Simulation summary

Si(100)-(2×1):Cl with Cl–Si–Si–Cl dimers, I atom (in H2ISi; bonded to Si) of reacted SiH2I2 (split into ClH2ISi (with Cl from the slab, with no bond to the surface) and I (on Si)), coverage = 0.85/nm2 by HSE06 ΔSCF on r2SCAN+rVV10 geometries (remark: not checked against measurements; other products may be lower) => chemical shift ΔEb of the iodine 3d5/2 binding energy relative to iodine bonded to silicon in SiH2I2 vapour -0.73 eV
4H-SiC (P63mc) with As on 6.25% of the Si sites (3.0×10²¹ cm⁻³), periodic array of neutral dopants, site beside 4 C (quasi-cubic), at the undoped r2SCAN lattice, site symmetry 3m by r2SCAN meta-GGA (remark: not checked against measurements; another form is close in energy, and other methods may prefer it) => fractional change in the c lattice constant if the supercell were relaxed 0.256 %, strain normal to the c axis if the cell were allowed to relax 0.356 %, dopant lattice expansion coefficient β = (Δa/a)/N 1.07 Å³, theoretical ΔEg from dopant-induced strain only 0.006 eV
an interstitial H2 molecule in amorphous InGaZnO4 of low density (4.75 g/cm³), Fermi level at the conduction band minimum, against H2 gas by r2SCAN meta-GGA (remark: a learned potential made the glass; not checked against measurements) => intact-H2 formation energy standard deviation (over sites next to voids, defect charge 0) 0.04 eV
amorphous SiO2 with 4.1 OH per nm², C atom (in a molecule with no bond to the surface; bonded to 3 H and Si; one of 3 alike) of intact adsorbed SiMe3(NEt2), coverage 0.69 per nm² by HSE06 ΔSCF on r2SCAN+rVV10 geometries (remark: not checked against measurements; one small patch, and a learned potential made the glass; the surface is metastable, as it has a lower form; at best metastable, as a reacted form is lower) => core-level C 1s binding-energy shift (relative to C bonded to 3 H and Si in gaseous SiMe3(NEt2)) -0.08 eV
(100)-(2×1) Si0.5Ge0.5 with one H on each dimer atom, etch step (*Ge)2(*GeH)SiH + HF(g) → (*Ge)2SiHF + *GeH2 (HF breaking the Si-Ge dimer bond), initial bond lengths at one Si site: Si–H 1.49 Å, Si–Ge 2.38, 2.39, 2.44 Å, cell area 1.22 nm² by r2SCAN+rVV10 (remark: one random arrangement of the alloy) => product-state length of the new Si-F bond 1.61 angstrom, product-state length of the new Ge-H bond 1.53 angstrom
(0001) face of beta-Si3N4 bearing 6.0 NH2 and 6.0 NH species per square nanometre, N atom (in C2H11AlHfN3; bonded to 2 H and Hf; accepting an H bond from N) of the adsorbed product of the step Hf-N-H* + AlMe3 → Hf-N-AlMe2* + CH4 (earlier: HfCl4 binds at N-H and loses Cl as HCl, then NH3 replaces the grafted group's Cl with NH2, releasing HCl (three times)), coverage = 0.67/nm2 by r2SCAN on r2SCAN+rVV10 geometries (remark: the product may have lower forms) => ground-state Bader charge of N -1.37 e, Bader charge on core-ionised N, counting the hole's positive charge -1.25 e, gain in QTAIM electron population of the adsorbate due to the core hole (exaggerates the charge transfer) 0.19
m-HfO2(-111) with surface hydroxyls present as bridging OH (2.3 nm⁻²) and terminal OH (2.3 nm⁻²), reaction OH* + aniline → NHPh* + H2O, 1.31 nm² periodic slab model by HSE06-D3(BJ)//r2SCAN+rVV10 (remark: not checked against measurements) => reaction energy to the adsorbed products, relative to the separated reactants -1.07 eV, overall reaction energy, separated reactants to separated products 0.02 eV, byproduct desorption energy, E_des 1.09 eV
Ti(cyclo[CCHCHCHCH]) adsorbed on Al-terminated Al3Ti(110) by optB88-vdW//rev-vdW-DF2 (remark: the same calculation in rev-vdW-DF2 missed its lab check) => reaction energy of formation from solid titanium, gaseous CH4 and gaseous H2 4.70 eV
amorphous Al2O3 film surface with an areal OH density of 7.2/nm², reaction C6H5FN* + H* → FC6H4NH2 at a full inhibitor layer of FC6H4NH2 (bound by FC6H4NH2 + OH* → C6H5NF* + H2O; 3.6 per nm²), 1.11 nm² periodic slab model by transition-state theory on HSE06-D3(BJ)//r2SCAN+rVV10 (remark: r2SCAN+rVV10 missed its lab check on layers' densities and losses; one patch of a glass that a learned potential made; the loss may only thin the layer; the slab has a lower form) => common logarithm of the net per-site reaction rate in s⁻¹ at 150 °C, competition from other reactions ignored 2.6, common logarithm of the net per-site reaction rate in s⁻¹ at 250 °C, competition from other reactions ignored 5.0, common logarithm of the net per-site reaction rate in s⁻¹ at 350 °C, competition from other reactions ignored 6.3, common logarithm of the net per-site reaction rate in s⁻¹ at 450 °C, competition from other reactions ignored 7.2
gas-phase reaction Zr(nBu)(NMe2)3 → ZrH(NMe2)3 + C4H8, C4H8: 1-butene by ωB97M(2)//PBE0-D3(BJ) (remark: not checked against measurements) => ΔH_rxn at 298 K 109.5 kJ/mol
aqueous [Co(H3SiO4)(OH)(H2O)4], octahedral, quartet, ligand bound by 1 O, protonated at O ×3; ligand, in any protonation state: silicate by B3LYP-D4/C-PCM with no outer waters => highest ν_harm 3834 cm-1
elementary step CHOH* + * → COH* + H* on Ru(10-11) by harmonic transition-state theory on optB88-vdW//rev-vdW-DF2 (remark: the same calculation in rev-vdW-DF2 missed its lab check on barriers) => base-10 logarithm of the per-site reverse rate constant in s⁻¹ at 300 °C and unit coverages 2.7